{"compound": "OSiO on Al-terminated RuAl(100)", "method": "rev-vdW-DF2", "net Bader charge on the adsorbate [e]": -1.74, "work function change on adsorption (one adsorbate per 1.07 nm²) [eV]": 1.22, "highest harmonic wavenumber of the adsorbate [cm-1]": 870}
{"compound": "Sn(NMe2)4 adsorbed on a free monolayer of MoS2, with one top S in 16 missing", "system": "coverage 0.72 per nm², intact", "method": "r2SCAN+rVV10", "net Bader charge on the adsorbate [e]": 0.05, "vacuum level shift on adsorption [eV]": -0.47}
{"compound": "Ta(HBr)(NH2)Br2_ad on N-term. ε-TaN(10-11)", "method": "rev-vdW-DF2", "remark": "some starts fell apart, so it may be short-lived", "net Bader charge on the adsorbate [e]": -0.46, "work function change on adsorption (one adsorbate per 1.12 nm²) [eV]": -0.42, "highest harmonic wavenumber of the adsorbate [cm-1]": 3415}
{"compound": "CH3C(CH2)CH2 adsorbed on Al/Ir-terminated IrAl(110)", "method": "rev-vdW-DF2", "net Bader charge on the adsorbate [e]": -0.24, "work function change on adsorption (one adsorbate per 1.02 nm²) [eV]": -0.72, "highest harmonic wavenumber of the adsorbate [cm-1]": 3062}
{"compound": "NMe3 adsorbed on amorphous HfO2 with 6.7 OH per nm²", "system": "coverage 0.84 per nm², intact", "method": "r2SCAN+rVV10", "remark": "one small patch, and a learned potential made the glass", "net Bader charge on the adsorbate [e]": 0.04, "vacuum level shift on adsorption [eV]": -0.40}
{"compound": "HF/a-Al2O3 (7.2 F nm⁻²)", "system": "coverage 0.90 per nm², intact", "method": "r2SCAN+rVV10", "remark": "one small patch, and a learned potential made the glass; the surface is metastable, as it has a lower form; at best metastable, as a reacted form is lower in r2SCAN+rVV10; a bond of the surface opens", "net Bader charge on the adsorbate [e]": -0.05, "vacuum level shift on adsorption [eV]": 0.04}
{"compound": "Ru(EtCp)2 adsorbed on bare rutile TiO2(110)", "system": "coverage 0.87 per nm², intact", "method": "r2SCAN+rVV10", "net Bader charge on the adsorbate [e]": 0.10, "vacuum level shift on adsorption [eV]": -0.80}
{"compound": "Ru(cymene)(chd) adsorbed on Ru(0001) precovered with 5.7 NH per nm²", "system": "1.59 nm² cell, chd: 1,3-cyclohexadiene, cymene: p-cymene", "method": "rev-vdW-DF2", "net Bader charge on the adsorbate [e]": -0.02, "work function change on adsorption [eV]": -0.14, "highest harmonic wavenumber of the adsorbate [cm-1]": 3089}